a free-standing (001) film of 6 cation layers cut from monoclinic (P21/c) Hf0.5Zr0.5O2, Hf and Zr in alternate planes, 2×1 cell, bare by r2SCAN+rVV10 (remark: not checked against measurements) => effective coordination number in cation layer 1, counted from the surface with the higher vacuum level 4.9, effective coordination number in cation layer 2, counted from the surface with the higher vacuum level 6.5, effective coordination number in cation layer 3, counted from the surface with the higher vacuum level 6.6, effective coordination number in cation layer 4, counted from the surface with the higher vacuum level 6.6, effective coordination number in cation layer 5, counted from the surface with the higher vacuum level 6.3, effective coordination number in cation layer 6, counted from the surface with the higher vacuum level 4.9
Pca2_1 HfO$_{2}$ (001) slab in vacuum (2 cation layers), polar along c, both faces bare and identified by their as-cleaved polarity by r2SCAN+rVV10 (remark: not checked against measurements; the film left that phase as it relaxed, and what it became depends on the search) => effective coordination number CN_eff for cation plane 1, starting from the surface with positive polarization charge 4.8, effective coordination number CN_eff for cation plane 2, starting from the surface with positive polarization charge 4.8
Pca2_1 ZrO$_{2}$ (101) slab in vacuum (8 cation layers), polar axis ∥ c, 3 (O → NH)/37 Å² on each face, +/− faces defined by as-cut P by r2SCAN+rVV10 (remark: not checked against measurements; the film left that phase as it relaxed, and what it became depends on the search) => effective coordination number CN_eff for cation plane 1, starting from the surface with positive polarization charge 5.4, effective coordination number CN_eff for cation plane 2, starting from the surface with positive polarization charge 6.1, effective coordination number CN_eff for cation plane 3, starting from the surface with positive polarization charge 6.7, effective coordination number CN_eff for cation plane 4, starting from the surface with positive polarization charge 6.5, effective coordination number CN_eff for cation plane 5, starting from the surface with positive polarization charge 6.5, effective coordination number CN_eff for cation plane 6, starting from the surface with positive polarization charge 6.7